| Compound | Space group | Theory | Mean nearest-neighbour (NN) distance of gallium for a coordination number of 12 [Å] |
|---|---|---|---|
| orthorhombic Hf$_{8}$Zr$_{4}$Al$_{3}$Ga | Fmm2 | DFT-r2SCAN | 3.078 |